Calculated properties

| Crystal | Symmetry | Method | Remark | Cross-section at the first peak of the F K edge by the Bethe-Salpeter equation [Mb] |
|---|---|---|---|---|
| barium tetrafluoroborate (Ba(BF4)2) | No. 12 | the Bethe-Salpeter equation for an X-ray absorption spectrum (on r2SCAN's bands) | at one of F's 3 sites | 1.99 |